- Ir [No. 225], randomly distributed substitutional Cu on Ir sites, concentration of 12.0 per 100 host sites, no thermal vibrations, isotropic average: r²SCAN + Kubo-Greenwood on PBEsol geometries ρ_0 40.8 μΩ·cm, specific residual resistivity of the defects ρ_0/c 3.4 μΩ cm per % of sites
- RuAl [No. 221], randomly distributed substitutional Pd on Ru sites, 11.8 defects per 100 lattice sites, i.e. 24% of the Ru sublattice, static lattice, directionally averaged: r²SCAN + Kubo-Greenwood on PBEsol geometries ρ_0 23.4 μΩ·cm, specific residual resistivity of the defects ρ_0/c 2.0 μΩ cm per % of sites